Calculated properties

DFT (r2SCAN) run on Ti₅SiSb₃ (P6₃/mcm, hexagonal) finished: nearest-neighbour bond length d(Ti–Si) = 2.53 Å, dNN(Ti–Ti) = 2.74 Å, nearest-neighbour bond length d(Ti–Sb) = 2.82 Å
r2SCAN+rVV10 run on W₂AgO₂F₉ (P2/c, monoclinic) finished: nearest-neighbour bond length d(W–O) = 1.68 Å, nearest-neighbour bond length d(W–F) = 1.86 Å, nearest-neighbour bond length d(Ag–F) = 2.54 Å